Simulation summary

Q: What does PET-MAD-S 1.6 (machine-learned potential) give for hexagonal Ta₂SiC (space group P6₃/mmc, hexagonal)?
A: The lowest optical phonon at the zone centre (negative if imaginary) is 72.87 cm⁻¹.

Task: estimate the PET-MAD-S 1.6 (machine-learned potential) result for rhombohedral calcium palladium gallium germanide CaPdGaGe (space group R3m, rhombohedral).
Answer: lowest optical phonon at the zone centre (negative if imaginary) 103.9 cm⁻¹

Q: What does PBEsol give for monoclinic lanthanum tin germanide La₃Sn₄Ge₂ (space group C2/m, monoclinic)?
A: The lowest optical phonon at the zone centre (negative if imaginary) is 53.73 cm⁻¹.

Q: What does PET-OMat-S (machine-learned potential) give for tetragonal intermetallic TaFe₆Zn (space group P4/mmm, tetragonal)?
A: The lowest optical phonon at the zone centre (negative if imaginary) is 103.8 cm⁻¹.

Q: What does PBEsol give for tetragonal calcium iridium cadmium silicide Ca₂Ir₄CdSi₃ (space group P4̄m2, tetragonal)?
A: The lowest optical phonon at the zone centre (negative if imaginary) is 56.42 cm⁻¹.

Task: estimate the LDA result for tetragonal barium strontium chloride BaSrCl₄ (space group P4/mmm, tetragonal).
Answer: lowest optical phonon at the zone centre (negative if imaginary) 73.57 cm⁻¹

Task: estimate the PET-OMAD-S+D3(BJ) (machine-learned potential) result for orthorhombic PNS₂Cl₆ (space group Immm, orthorhombic).
Answer: lowest optical phonon at the zone centre (negative if imaginary) 17.70 cm⁻¹

Q: What does PET-OMat-S (machine-learned potential) give for SrCaNI (space group R-3m)?
A: The lowest optical phonon at the zone centre (negative if imaginary) is 44.39 cm⁻¹.

Task: estimate the HSE06 result for tetragonal Pb₄Ga₄GeS₁₂ (space group P4̄2₁c, tetragonal).
Answer: lowest optical phonon at the zone centre (negative if imaginary) 27.30 cm⁻¹

Task: estimate the PET-OMat-S (machine-learned potential) result for monoclinic tantalum niobium cobalt silicide TaNb₃Co₂Si₄ (space group Cm, monoclinic).
Answer: lowest optical phonon at the zone centre (negative if imaginary) 108.7 cm⁻¹

Q: What does HSE06+D3(BJ) give for orthorhombic C₂H₁₀N₂O₅ (space group P2₁2₁2, orthorhombic) (at a pressure of 4 GPa)?
A: The lowest optical phonon at the zone centre (negative if imaginary) is 72.58 cm⁻¹.

Task: estimate the SevenNet-l3i5 (machine-learned potential) result for cubic intermetallic PdPt₃Al₈ (space group Pm3̄m, cubic).
Answer: lowest optical phonon at the zone centre (negative if imaginary) 60.18 cm⁻¹